First-principles data

Compound & Symmetry & Method & Isotropic shear modulus μ (Hill approximation) [GPa] & VRH Young's modulus [GPa] & Poisson's ratio (Voigt–Reuss–Hill average) \\
\hline
ordered PtSi0.25Ge0.75 & No. 6 & PET-OMat-S (machine-learned potential) & 45.96 & 125.0 & 0.360 \\